First-principles data

Q: What does PBEsol ΔSCF on HSE06 geometries give for a Si atom (bonded to 3 O at 1.56 to 1.66 Å and 1 F at 1.66 Å; bonded to the added F; 0.6 Å into the amorphous HfO2 from the SiO2/HfO2 interface nearest the channel's upper face) at an O vacancy with added F (charge +1; at the SiO2/HfO2 interface nearest the channel's upper face) in a stack of La-doped HfO2/SiO2/Si(001) (remark: atoms' shifts narrowly missed their lab check; one small model of the interface; a final state kept from drawing electrons into an empty level; the frozen core made Si's shifts 12% too large in test molecules)?
A: The ΔBE (Si 2p, same atom, with defect minus without) is 1.31 eV, the initial-state Si 2p binding energy shift relative to the same atom in the defect-free structure is 1.16 eV and the contribution of final-state screening to the silicon 2p XPS shift compared with the same atom without the defect is 0.15 eV.

Q: What does r2SCAN ΔSCF on HSE06 geometries give for a Si atom (bonded to 2 O at 1.62 to 1.74 Å and 2 C at 1.86 to 1.88 Å; 1.9 Å from the defect's centre; 0.7 Å into the 4H-SiC from the interface) at a C vacancy (charge 0; 0.8 Å into the 4H-SiC from the interface) in a stack of SiO2-covered 4H-SiC(11-20) (remark: atoms' shifts narrowly missed their lab check; one small model of the interface; atoms move off their sites; the frozen core made Si's shifts 12% too large in test molecules)?
A: The ΔBE (Si 2p, same atom, with defect minus without) is 0.94 eV.

Q: What does LAK ΔSCF on r2SCAN geometries give for a Si atom (bonded to 1 H at 1.50 Å and 3 O at 1.60 to 1.71 Å; bonded to the added H; 2.6 Å into the amorphous SiO2 from the electrode's outer plane) at H on O's site (2.0 Å into the amorphous SiO2 from the electrode's outer plane) in a stack of TiN(001)/a-SiO2/TiN(001) MIM structure with 1.7 added oxygen atoms per nm² (remark: atoms' shifts narrowly missed their lab check; one small model of the interface; the shift's zero is unsure by a few tenths of an eV; the frozen core made Si's shifts 12% too large in test molecules)?
A: The Si 2p CLS vs. the mean BE 3–5.5 Å from the metal in defect-free a-SiO2 is -0.80 eV.

Q: What does r2SCAN ΔSCF on HSE06 geometries give for a Si atom (bonded to 1 F at 1.58 Å, 2 O at 1.64 to 1.66 Å and 1 N at 1.76 Å; bonded to the added F; 2.5 Å into the amorphous Si4O5N2 from the interface) at an O vacancy with added 2 F (charge 0; 1.5 Å into the amorphous Si4O5N2 from the interface) in a stack of Si(001)–Si4O5N2 interface (remark: atoms' shifts narrowly missed their lab check; one small model of the interface; the frozen core made Si's shifts 12% too large in test molecules; includes this model's interface dipole)?
A: The Si 2p CLS vs. the average BE inside defect-free Si is 4.43 eV.